DFT results

According to DFT (r2SCAN), In₂GaP₃ [I4̄m2] ((001) biaxial strain, ε = -2%) has a calculated bandgap energy of 1.29 eV.
At the PBE0@PBE level, Bi₂Te₂Se [R3̄m] ((0001) biaxial strain, ε = -1%) shows a calculated bandgap energy of 0.83 eV. Experiment gives unstrained Bi2Te2Se (R-3m) a band gap of 0.29 eV (maximum of Bi2Te3-Bi2Se3 solid solutions, near this composition).
At the DFT (r2SCAN) level, SnC [P6₃mc] shows a calculated bandgap energy of 1.07 eV.
At the r2SCAN+rVV10 level, MgSnGe₂O₄ [Cm] shows a calculated bandgap energy of 1.46 eV.
According to HSE06@PBE, ordered Mg₀.₅Cd₀.₅PbO₂ [P4mm] (at 6 gigapascals) has a calculated bandgap energy of 1.73 eV.
According to HSE06@PBE, Cd4SnSiO8 [I-4] (-0.75% uniaxial strain along [001]) has a calculated bandgap energy of 2.47 eV.
According to WC, Cs₂AuScCl₆ [P3̄m1] has a calculated bandgap energy of 2.12 eV.
At the DFT (PBEsol) level, ordered W₀.₅Mo₀.₅Si₂ [P2] ((100) biaxial strain, ε = +1.5%) shows a calculated bandgap energy of 0.00 eV.
At the HSE06@PBE level, Hf2ZrS6 [P-3m1] (+3% shear strain between [11-20] and [1-100]) shows a calculated bandgap energy of 1.63 eV.
At the WC level, Mo₄CoPtNi₂ [P4/mmm] (in the unit cell of Fe₄CoPtNi₂) shows a calculated bandgap energy of 0.00 eV.
At the DFT (PBEsol) level, Ir₂TlPb₂ [P3̄m1] (+2.4% [0001] uniaxial strain, lateral dimensions fixed) shows a calculated bandgap energy of 0.00 eV.
According to DFT (r2SCAN), AlS [I4/mcm] (at 2 gigapascals) has a calculated bandgap energy of 0.00 eV.